Simulation summary

We ran transition-state theory with Eckart tunneling on ωB97M-V//ωB97X-D3(BJ) on the gas-phase ligand exchange WF6 + Al(C2H5)3 → W(C2H5)F5 + Al(C2H5)2F (remark: not checked against measurements) and found that its log₁₀ of the second-order rate constant (cm³ molecule⁻¹ s⁻¹) in the infinite-pressure limit at 100 °C is -18.8, its log₁₀ of the second-order rate constant (cm³ molecule⁻¹ s⁻¹) in the infinite-pressure limit at 200 °C is -18.0, its log₁₀ of the second-order rate constant (cm³ molecule⁻¹ s⁻¹) in the infinite-pressure limit at 300 °C is -17.5 and its log₁₀ of the second-order rate constant (cm³ molecule⁻¹ s⁻¹) in the infinite-pressure limit at 400 °C is -17.1.

We ran transition-state theory with Eckart tunneling on PW6B95-D3(BJ)//ωB97X-D3(BJ) on the gas-phase abstraction Ru(CH2CHCHCH2)(PhEt) + Cl → Ru(cyclo[C(CH2CH2)CHCHCHCHCH])(CH2CHCHCH2) + HCl (PhEt: ethylbenzene) (remark: not checked against measurements; the pair may be trapped as a complex) and found that its log₁₀ of the second-order rate constant (cm³ molecule⁻¹ s⁻¹) in the infinite-pressure limit at 100 °C is -9.8, its log₁₀ of the second-order rate constant (cm³ molecule⁻¹ s⁻¹) in the infinite-pressure limit at 200 °C is -10.2, its log₁₀ of the second-order rate constant (cm³ molecule⁻¹ s⁻¹) in the infinite-pressure limit at 300 °C is -10.5 and its log₁₀ of the second-order rate constant (cm³ molecule⁻¹ s⁻¹) in the infinite-pressure limit at 400 °C is -10.7.

We ran transition-state theory with Eckart tunneling on r2SCAN-D4//ωB97X-D3(BJ) on the gas-phase silylation Pt(acac)2 + SiH4 → Pt(SiH3)(acac) + Hacac (Hacac: acetylacetone (enol), acac: acetylacetonate) (remark: not checked against measurements; a far lower saddle may exist) and found that its log₁₀ of the second-order rate constant (cm³ molecule⁻¹ s⁻¹) in the infinite-pressure limit at 100 °C is -26.5, its log₁₀ of the second-order rate constant (cm³ molecule⁻¹ s⁻¹) in the infinite-pressure limit at 200 °C is -23.5, its log₁₀ of the second-order rate constant (cm³ molecule⁻¹ s⁻¹) in the infinite-pressure limit at 300 °C is -21.4 and its log₁₀ of the second-order rate constant (cm³ molecule⁻¹ s⁻¹) in the infinite-pressure limit at 400 °C is -20.0.

We ran transition-state theory with Eckart tunneling on PW6B95-D3(BJ)//ωB97X-D3(BJ) on the gas-phase reaction Al(CH3CH(CH3)O)(CH3)2 + Si(NH2)4 → Al(NHSi(NH2)3)(CH3CH(CH3)O)(CH3) + CH4 (second reactant: a molecular model of an amino group; surface modeled: silicon nitride) (remark: not checked against measurements) and found that its log₁₀ of the second-order rate constant (cm³ molecule⁻¹ s⁻¹) in the infinite-pressure limit at 100 °C is -17.9, its log₁₀ of the second-order rate constant (cm³ molecule⁻¹ s⁻¹) in the infinite-pressure limit at 200 °C is -17.7, its log₁₀ of the second-order rate constant (cm³ molecule⁻¹ s⁻¹) in the infinite-pressure limit at 300 °C is -17.5 and its log₁₀ of the second-order rate constant (cm³ molecule⁻¹ s⁻¹) in the infinite-pressure limit at 400 °C is -17.3.

We ran transition-state theory with Eckart tunneling on PBE0-D3(BJ)//ωB97X-D3(BJ) on the gas-phase oxidative addition WCp2 + SiH4 → WH(SiH3)Cp2 (remark: the same calculation in ωB97M-V missed its lab check on rates; spin-contaminated; needs a change of spin, so may be far slower; may be far slower at low pressure; strong spin-orbit coupling is left out) and found that its log10(k_∞/cm³ molecule⁻¹ s⁻¹) at 100 °C on the singlet surface is -16.8, its log10(k_∞/cm³ molecule⁻¹ s⁻¹) at 200 °C on the singlet surface is -16.0, its log10(k_∞/cm³ molecule⁻¹ s⁻¹) at 300 °C on the singlet surface is -15.5 and its log10(k_∞/cm³ molecule⁻¹ s⁻¹) at 400 °C on the singlet surface is -15.0.

When the gas-phase ligand-exchange reaction WCl6 + AlH3 → WHCl5 + AlH2Cl is calculated with transition-state theory with Eckart tunneling on ωB97M-V//ωB97X-D3(BJ) (remark: not checked against measurements; part of the path wasn't followed, so the barrier may be higher), the log₁₀ of the second-order rate constant (cm³ molecule⁻¹ s⁻¹) in the infinite-pressure limit at 100 °C is -14.5, the log₁₀ of the second-order rate constant (cm³ molecule⁻¹ s⁻¹) in the infinite-pressure limit at 200 °C is -14.0, the log₁₀ of the second-order rate constant (cm³ molecule⁻¹ s⁻¹) in the infinite-pressure limit at 300 °C is -13.7 and the log₁₀ of the second-order rate constant (cm³ molecule⁻¹ s⁻¹) in the infinite-pressure limit at 400 °C is -13.4.

We ran transition-state theory with Eckart tunneling on PW6B95-D3(BJ)//ωB97X-D3(BJ) on the gas-phase reaction HfCl4 + cyclo[CH2SiH2CH2SiH2] → Hf(CH2SiH2CH2SiH2Cl)Cl3 (second reactant: a molecular model of a carbosilane ring of two Si; surface modeled: a low-k organosilicate) (remark: not checked against measurements; another of the model's groups binds in the highest saddle, which may lie too low) and found that its log₁₀ of the second-order rate constant (cm³ molecule⁻¹ s⁻¹) in the infinite-pressure limit at 100 °C is -27.2, its log₁₀ of the second-order rate constant (cm³ molecule⁻¹ s⁻¹) in the infinite-pressure limit at 200 °C is -24.6, its log₁₀ of the second-order rate constant (cm³ molecule⁻¹ s⁻¹) in the infinite-pressure limit at 300 °C is -22.9 and its log₁₀ of the second-order rate constant (cm³ molecule⁻¹ s⁻¹) in the infinite-pressure limit at 400 °C is -21.6.

We ran transition-state theory with Eckart tunneling on ωB97M-V//ωB97X-D3(BJ) on the gas-phase insertion SiHCl3 + SiH2 → SiH2ClSiHCl2 (remark: this method missed its lab check on rates; overstated, as the saddle lies below the reactants; may be far slower at low pressure) and found that its log₁₀ of the second-order rate constant (cm³ molecule⁻¹ s⁻¹) in the infinite-pressure limit at 100 °C is -11.7, its log₁₀ of the second-order rate constant (cm³ molecule⁻¹ s⁻¹) in the infinite-pressure limit at 200 °C is -12.1, its log₁₀ of the second-order rate constant (cm³ molecule⁻¹ s⁻¹) in the infinite-pressure limit at 300 °C is -12.3 and its log₁₀ of the second-order rate constant (cm³ molecule⁻¹ s⁻¹) in the infinite-pressure limit at 400 °C is -12.4.

We ran transition-state theory with Eckart tunneling on r2SCAN-D4//ωB97X-D3(BJ) on the silyl-transfer reaction NbI5 + SiH4 → Nb(SiH3)I4 + HI in the gas phase (remark: not checked against measurements) and found that its log₁₀ of the second-order rate constant (cm³ molecule⁻¹ s⁻¹) in the infinite-pressure limit at 100 °C is -27.1, its log₁₀ of the second-order rate constant (cm³ molecule⁻¹ s⁻¹) in the infinite-pressure limit at 200 °C is -24.2, its log₁₀ of the second-order rate constant (cm³ molecule⁻¹ s⁻¹) in the infinite-pressure limit at 300 °C is -22.3 and its log₁₀ of the second-order rate constant (cm³ molecule⁻¹ s⁻¹) in the infinite-pressure limit at 400 °C is -20.9.

When the gas-phase oxygen transfer MoO2(acac)2 + CO → MoO(acac)2 + CO2 (acac: acetylacetonate) is calculated with transition-state theory with Eckart tunneling on ωB97M-V//ωB97X-D3(BJ) (remark: this method missed its lab check on rates; spin-contaminated), the log₁₀ of the second-order rate constant (cm³ molecule⁻¹ s⁻¹) in the infinite-pressure limit at 100 °C is -32.2, the log₁₀ of the second-order rate constant (cm³ molecule⁻¹ s⁻¹) in the infinite-pressure limit at 200 °C is -28.4, the log₁₀ of the second-order rate constant (cm³ molecule⁻¹ s⁻¹) in the infinite-pressure limit at 300 °C is -25.8 and the log₁₀ of the second-order rate constant (cm³ molecule⁻¹ s⁻¹) in the infinite-pressure limit at 400 °C is -23.9.

We ran transition-state theory with Eckart tunneling on r2SCAN-D4//ωB97X-D3(BJ) on the gas-phase oxidative addition Pt(CH3)2(cod) + Si2H6 → Pt(SiH3)2(CH3)2(cod) (cod: 1,5-cyclooctadiene) (remark: the same calculation in ωB97M-V missed its lab check on rates; may be far slower at low pressure) and found that its log₁₀ of the second-order rate constant (cm³ molecule⁻¹ s⁻¹) in the infinite-pressure limit at 100 °C is -26.8, its log₁₀ of the second-order rate constant (cm³ molecule⁻¹ s⁻¹) in the infinite-pressure limit at 200 °C is -24.5, its log₁₀ of the second-order rate constant (cm³ molecule⁻¹ s⁻¹) in the infinite-pressure limit at 300 °C is -22.9 and its log₁₀ of the second-order rate constant (cm³ molecule⁻¹ s⁻¹) in the infinite-pressure limit at 400 °C is -21.8.

When the gas-phase reaction CH3CH2SH + Si(OCH3)(OSiH3)3 → Si(OH)(OSiH3)3 + CH3CH2SCH3 (second reactant: a molecular model of a methoxy group; surface modeled: silica) is calculated with transition-state theory with Eckart tunneling on ωB97M-V//ωB97X-D3(BJ) (remark: not checked against measurements), the log₁₀ of the second-order rate constant (cm³ molecule⁻¹ s⁻¹) in the infinite-pressure limit at 100 °C is -56.2, the log₁₀ of the second-order rate constant (cm³ molecule⁻¹ s⁻¹) in the infinite-pressure limit at 200 °C is -47.7, the log₁₀ of the second-order rate constant (cm³ molecule⁻¹ s⁻¹) in the infinite-pressure limit at 300 °C is -42.2 and the log₁₀ of the second-order rate constant (cm³ molecule⁻¹ s⁻¹) in the infinite-pressure limit at 400 °C is -38.2.

When the gas-phase reaction WCl5 + HOSiH2OSiH2OH → W(OSiH2OSiH2OH)Cl4 + HCl (path: proton relay through the neighboring OH; second reactant: a molecular model of a pair of neighbouring silanols; surface modeled: silica) is calculated with transition-state theory with Eckart tunneling on PW6B95-D3(BJ)//ωB97X-D3(BJ) (remark: not checked against measurements; the direct proton transfer may be lower; overstated, as the saddle lies below the reactants; strong spin-orbit coupling is left out), the log₁₀ of the second-order rate constant (cm³ molecule⁻¹ s⁻¹) in the infinite-pressure limit at 100 °C is -12.3, the log₁₀ of the second-order rate constant (cm³ molecule⁻¹ s⁻¹) in the infinite-pressure limit at 200 °C is -13.3, the log₁₀ of the second-order rate constant (cm³ molecule⁻¹ s⁻¹) in the infinite-pressure limit at 300 °C is -13.8 and the log₁₀ of the second-order rate constant (cm³ molecule⁻¹ s⁻¹) in the infinite-pressure limit at 400 °C is -14.2.

We ran transition-state theory with Eckart tunneling on ωB97M-V//ωB97X-D3(BJ) on the gas-phase ligand exchange Ni(CH2CHCH2)Cp + SiH3N(CH3)2 → Ni(N(CH3)2)Cp + SiH3CH2CHCH2 (remark: not checked against measurements; needs a change of spin, so may be far slower) and found that its log10 of the HPL rate coefficient (cm³ molecule⁻¹ s⁻¹) on the triplet PES at 100 °C is -31.1, its log10 of the HPL rate coefficient (cm³ molecule⁻¹ s⁻¹) on the triplet PES at 200 °C is -27.8, its log10 of the HPL rate coefficient (cm³ molecule⁻¹ s⁻¹) on the triplet PES at 300 °C is -25.7 and its log10 of the HPL rate coefficient (cm³ molecule⁻¹ s⁻¹) on the triplet PES at 400 °C is -24.1.

We ran transition-state theory with Eckart tunneling on r2SCAN-D4//ωB97X-D3(BJ) on the abstraction reaction SiHCl3 + O → SiCl3 + OH in the gas phase and found that its log₁₀ of the second-order rate constant (cm³ molecule⁻¹ s⁻¹) in the infinite-pressure limit at 100 °C is -9.3, its log₁₀ of the second-order rate constant (cm³ molecule⁻¹ s⁻¹) in the infinite-pressure limit at 200 °C is -9.3, its log₁₀ of the second-order rate constant (cm³ molecule⁻¹ s⁻¹) in the infinite-pressure limit at 300 °C is -9.4 and its log₁₀ of the second-order rate constant (cm³ molecule⁻¹ s⁻¹) in the infinite-pressure limit at 400 °C is -9.5.

We ran transition-state theory with Eckart tunneling on r2SCAN-D4//ωB97X-D3(BJ) on the gas-phase ligand exchange MoCl5 + Si2H6 → MoHCl4 + SiH3SiH2Cl (remark: not checked against measurements) and found that its log₁₀ of the second-order rate constant (cm³ molecule⁻¹ s⁻¹) in the infinite-pressure limit at 100 °C is -22.7, its log₁₀ of the second-order rate constant (cm³ molecule⁻¹ s⁻¹) in the infinite-pressure limit at 200 °C is -21.0, its log₁₀ of the second-order rate constant (cm³ molecule⁻¹ s⁻¹) in the infinite-pressure limit at 300 °C is -19.9 and its log₁₀ of the second-order rate constant (cm³ molecule⁻¹ s⁻¹) in the infinite-pressure limit at 400 °C is -19.1.

When the gas-phase addition pathway from MoO2I2 + SiH4 to MoO(SiH3)(OH)I2 is calculated with transition-state theory with Eckart tunneling on CCSD(T)//ωB97X-D3(BJ) (remark: not checked against measurements; may be far slower at low pressure; its basis overbinds saddles with such heavy atoms, so the barrier is probably too low), the log₁₀ of the second-order rate constant (cm³ molecule⁻¹ s⁻¹) in the infinite-pressure limit at 100 °C is -37.1, the log₁₀ of the second-order rate constant (cm³ molecule⁻¹ s⁻¹) in the infinite-pressure limit at 200 °C is -32.2, the log₁₀ of the second-order rate constant (cm³ molecule⁻¹ s⁻¹) in the infinite-pressure limit at 300 °C is -28.9 and the log₁₀ of the second-order rate constant (cm³ molecule⁻¹ s⁻¹) in the infinite-pressure limit at 400 °C is -26.5.

We ran transition-state theory with Eckart tunneling on PBE0-D3(BJ)//ωB97X-D3(BJ) on the gas-phase reaction HfCp2Cl2 + SiH3OH → Hf(OSiH3)CpCl2 + CpH (second reactant: a molecular model of a lone silanol, in its smallest model; surface modeled: silica) (remark: not checked against measurements; part of the path wasn't followed, so the barrier may be higher) and found that its log₁₀ of the second-order rate constant (cm³ molecule⁻¹ s⁻¹) in the infinite-pressure limit at 100 °C is -22.5, its log₁₀ of the second-order rate constant (cm³ molecule⁻¹ s⁻¹) in the infinite-pressure limit at 200 °C is -21.0, its log₁₀ of the second-order rate constant (cm³ molecule⁻¹ s⁻¹) in the infinite-pressure limit at 300 °C is -20.0 and its log₁₀ of the second-order rate constant (cm³ molecule⁻¹ s⁻¹) in the infinite-pressure limit at 400 °C is -19.2.

We ran transition-state theory with Eckart tunneling on ωB97M-V//ωB97X-D3(BJ) on the gas-phase protolysis NiCp2 + N2H4 → Ni(NH2NH)Cp + CpH (remark: this method missed its lab check on rates; needs a change of spin, so may be far slower) and found that its log10 of the HPL rate coefficient (cm³ molecule⁻¹ s⁻¹) on the triplet PES at 100 °C is -32.4, its log10 of the HPL rate coefficient (cm³ molecule⁻¹ s⁻¹) on the triplet PES at 200 °C is -28.4, its log10 of the HPL rate coefficient (cm³ molecule⁻¹ s⁻¹) on the triplet PES at 300 °C is -25.7 and its log10 of the HPL rate coefficient (cm³ molecule⁻¹ s⁻¹) on the triplet PES at 400 °C is -23.8.

We ran transition-state theory with Eckart tunneling on PW6B95-D3(BJ)//ωB97X-D3(BJ) on the gas-phase reaction SnCl4 + HCOOH → Sn(HCOO)Cl3 + HCl (remark: the same calculation in ωB97M-V missed its lab check on rates) and found that its log₁₀ of the second-order rate constant (cm³ molecule⁻¹ s⁻¹) in the infinite-pressure limit at 100 °C is -21.3, its log₁₀ of the second-order rate constant (cm³ molecule⁻¹ s⁻¹) in the infinite-pressure limit at 200 °C is -19.7, its log₁₀ of the second-order rate constant (cm³ molecule⁻¹ s⁻¹) in the infinite-pressure limit at 300 °C is -18.7 and its log₁₀ of the second-order rate constant (cm³ molecule⁻¹ s⁻¹) in the infinite-pressure limit at 400 °C is -17.9.

We ran transition-state theory with Eckart tunneling on ωB97M-V//ωB97X-D3(BJ) on the gas-phase reaction CoCp(CO) + B(OH)(OSiH3)2 → CoH(OB(OSiH3)2)Cp(CO) (second reactant: a molecular model of boron's hydroxyl; surface modeled: silica) (remark: not checked against measurements; needs a change of spin, so may be far slower) and found that its log10(k_∞/cm³ molecule⁻¹ s⁻¹) at 100 °C on the singlet surface is -29.7, its log10(k_∞/cm³ molecule⁻¹ s⁻¹) at 200 °C on the singlet surface is -27.0, its log10(k_∞/cm³ molecule⁻¹ s⁻¹) at 300 °C on the singlet surface is -25.2 and its log10(k_∞/cm³ molecule⁻¹ s⁻¹) at 400 °C on the singlet surface is -23.9.

When the gas-phase reaction Si(CH3)3(OCH3) + Si(CH3)(OSiH3)3 → Si(CH3)4 + Si(OCH3)(OSiH3)3 (second reactant: a molecular model of a methyl; surface modeled: a low-k organosilicate) is calculated with transition-state theory with Eckart tunneling on PW6B95-D3(BJ)//ωB97X-D3(BJ) (remark: not checked against measurements), the log₁₀ of the second-order rate constant (cm³ molecule⁻¹ s⁻¹) in the infinite-pressure limit at 100 °C is -49.2, the log₁₀ of the second-order rate constant (cm³ molecule⁻¹ s⁻¹) in the infinite-pressure limit at 200 °C is -42.7, the log₁₀ of the second-order rate constant (cm³ molecule⁻¹ s⁻¹) in the infinite-pressure limit at 300 °C is -38.3 and the log₁₀ of the second-order rate constant (cm³ molecule⁻¹ s⁻¹) in the infinite-pressure limit at 400 °C is -35.2.

We ran transition-state theory with Eckart tunneling on PW6B95-D3(BJ)//ωB97X-D3(BJ) on the gas-phase oxidative addition Pt(CH3)2(cod) + CH4 → PtH(CH3)3(cod) (cod: 1,5-cyclooctadiene) (remark: the same calculation in ωB97M-V missed its lab check on rates; may be far slower at low pressure) and found that its log₁₀ of the second-order rate constant (cm³ molecule⁻¹ s⁻¹) in the infinite-pressure limit at 100 °C is -44.2, its log₁₀ of the second-order rate constant (cm³ molecule⁻¹ s⁻¹) in the infinite-pressure limit at 200 °C is -37.7, its log₁₀ of the second-order rate constant (cm³ molecule⁻¹ s⁻¹) in the infinite-pressure limit at 300 °C is -33.4 and its log₁₀ of the second-order rate constant (cm³ molecule⁻¹ s⁻¹) in the infinite-pressure limit at 400 °C is -30.4.

We ran transition-state theory with Eckart tunneling on r2SCAN-D4//ωB97X-D3(BJ) on the silyl-transfer reaction MoI4 + SiH4 → Mo(SiH3)I3 + HI in the gas phase (remark: not checked against measurements) and found that its log₁₀ of the second-order rate constant (cm³ molecule⁻¹ s⁻¹) in the infinite-pressure limit at 100 °C is -31.0, its log₁₀ of the second-order rate constant (cm³ molecule⁻¹ s⁻¹) in the infinite-pressure limit at 200 °C is -27.0, its log₁₀ of the second-order rate constant (cm³ molecule⁻¹ s⁻¹) in the infinite-pressure limit at 300 °C is -24.3 and its log₁₀ of the second-order rate constant (cm³ molecule⁻¹ s⁻¹) in the infinite-pressure limit at 400 °C is -22.3.

When the gas-phase protolysis SiH3N(CH3)2 + HI → SiH2IN(CH3)2 + H2 is calculated with transition-state theory with Eckart tunneling on PW6B95-D3(BJ)//ωB97X-D3(BJ) (remark: the same calculation in ωB97M-V missed its lab check on rates), the log₁₀ of the second-order rate constant (cm³ molecule⁻¹ s⁻¹) in the infinite-pressure limit at 100 °C is -27.4, the log₁₀ of the second-order rate constant (cm³ molecule⁻¹ s⁻¹) in the infinite-pressure limit at 200 °C is -24.4, the log₁₀ of the second-order rate constant (cm³ molecule⁻¹ s⁻¹) in the infinite-pressure limit at 300 °C is -22.5 and the log₁₀ of the second-order rate constant (cm³ molecule⁻¹ s⁻¹) in the infinite-pressure limit at 400 °C is -21.1.

We ran transition-state theory with Eckart tunneling on ωB97M-V//ωB97X-D3(BJ) on the gas-phase reaction HCl + Si(NH2)3 → H + SiCl(NH2)3 (second reactant: a molecular model of a K centre, which is a threefold Si with an unpaired electron; surface modeled: silicon nitride) (remark: not checked against measurements) and found that its log₁₀ of the second-order rate constant (cm³ molecule⁻¹ s⁻¹) in the infinite-pressure limit at 100 °C is -18.0, its log₁₀ of the second-order rate constant (cm³ molecule⁻¹ s⁻¹) in the infinite-pressure limit at 200 °C is -16.9, its log₁₀ of the second-order rate constant (cm³ molecule⁻¹ s⁻¹) in the infinite-pressure limit at 300 °C is -16.2 and its log₁₀ of the second-order rate constant (cm³ molecule⁻¹ s⁻¹) in the infinite-pressure limit at 400 °C is -15.7.

We ran transition-state theory with Eckart tunneling on ωB97M-V//ωB97X-D3(BJ) on the vapor-phase oxidative addition (OA) step Co(CO)3 + HCl → CoHCl(CO)3 (remark: this method missed its lab check on rates; overstated, as the saddle lies below the reactants; may be far slower at low pressure) and found that its log₁₀ of the second-order rate constant (cm³ molecule⁻¹ s⁻¹) in the infinite-pressure limit at 100 °C is -11.5, its log₁₀ of the second-order rate constant (cm³ molecule⁻¹ s⁻¹) in the infinite-pressure limit at 200 °C is -11.6, its log₁₀ of the second-order rate constant (cm³ molecule⁻¹ s⁻¹) in the infinite-pressure limit at 300 °C is -11.6 and its log₁₀ of the second-order rate constant (cm³ molecule⁻¹ s⁻¹) in the infinite-pressure limit at 400 °C is -11.6.

We ran transition-state theory with Eckart tunneling on CCSD(T)//ωB97X-D3(BJ) on the gas-phase silylation InF3 + Si2H6 → In(SiH3)F2 + SiH3F (remark: not checked against measurements; its basis overbinds saddles with such heavy atoms, so the barrier is probably too low) and found that its log₁₀ of the second-order rate constant (cm³ molecule⁻¹ s⁻¹) in the infinite-pressure limit at 100 °C is -17.0, its log₁₀ of the second-order rate constant (cm³ molecule⁻¹ s⁻¹) in the infinite-pressure limit at 200 °C is -16.4, its log₁₀ of the second-order rate constant (cm³ molecule⁻¹ s⁻¹) in the infinite-pressure limit at 300 °C is -16.1 and its log₁₀ of the second-order rate constant (cm³ molecule⁻¹ s⁻¹) in the infinite-pressure limit at 400 °C is -15.8.

We ran transition-state theory with Eckart tunneling on PBE0-D3(BJ)//ωB97X-D3(BJ) on the silyl-transfer reaction Al(CH3)2Cl + Si2H6 → Al(SiH3)(CH3)2 + SiH3Cl in the gas phase (remark: not checked against measurements) and found that its log₁₀ of the second-order rate constant (cm³ molecule⁻¹ s⁻¹) in the infinite-pressure limit at 100 °C is -32.6, its log₁₀ of the second-order rate constant (cm³ molecule⁻¹ s⁻¹) in the infinite-pressure limit at 200 °C is -28.8, its log₁₀ of the second-order rate constant (cm³ molecule⁻¹ s⁻¹) in the infinite-pressure limit at 300 °C is -26.2 and its log₁₀ of the second-order rate constant (cm³ molecule⁻¹ s⁻¹) in the infinite-pressure limit at 400 °C is -24.4.

When the gas-phase reaction Ru(tmm)(CO)2 + Si(OH)3(Si(OH)3) → Ru(Si(OH)3)2(tmm)(CO)2 (second reactant: a molecular model of an oxygen vacancy, which is an Si-Si bond; surface modeled: silica; tmm: trimethylenemethane) is calculated with transition-state theory with Eckart tunneling on PW6B95-D3(BJ)//ωB97X-D3(BJ) (remark: not checked against measurements; overstated, as the saddle lies below the reactants), the log₁₀ of the second-order rate constant (cm³ molecule⁻¹ s⁻¹) in the infinite-pressure limit at 100 °C is -12.9, the log₁₀ of the second-order rate constant (cm³ molecule⁻¹ s⁻¹) in the infinite-pressure limit at 200 °C is -13.8, the log₁₀ of the second-order rate constant (cm³ molecule⁻¹ s⁻¹) in the infinite-pressure limit at 300 °C is -14.3 and the log₁₀ of the second-order rate constant (cm³ molecule⁻¹ s⁻¹) in the infinite-pressure limit at 400 °C is -14.6.

When the silyl-transfer reaction IrH(CO)4 + Si2H6 → Ir(SiH3)(CO)4 + SiH4 in the gas phase is calculated with transition-state theory with Eckart tunneling on ωB97M-V//ωB97X-D3(BJ) (remark: not checked against measurements), the log₁₀ of the second-order rate constant (cm³ molecule⁻¹ s⁻¹) in the infinite-pressure limit at 100 °C is -47.4, the log₁₀ of the second-order rate constant (cm³ molecule⁻¹ s⁻¹) in the infinite-pressure limit at 200 °C is -40.3, the log₁₀ of the second-order rate constant (cm³ molecule⁻¹ s⁻¹) in the infinite-pressure limit at 300 °C is -35.6 and the log₁₀ of the second-order rate constant (cm³ molecule⁻¹ s⁻¹) in the infinite-pressure limit at 400 °C is -32.3.

We ran transition-state theory with Eckart tunneling on PBE0-D3(BJ)//ωB97X-D3(BJ) on the gas-phase abstraction SiH(CH3)3 + OH → SiH(CH2)(CH3)2 + H2O and found that its log₁₀ of the second-order rate constant (cm³ molecule⁻¹ s⁻¹) in the infinite-pressure limit at 100 °C is -10.9, its log₁₀ of the second-order rate constant (cm³ molecule⁻¹ s⁻¹) in the infinite-pressure limit at 200 °C is -11.2, its log₁₀ of the second-order rate constant (cm³ molecule⁻¹ s⁻¹) in the infinite-pressure limit at 300 °C is -11.4 and its log₁₀ of the second-order rate constant (cm³ molecule⁻¹ s⁻¹) in the infinite-pressure limit at 400 °C is -11.5.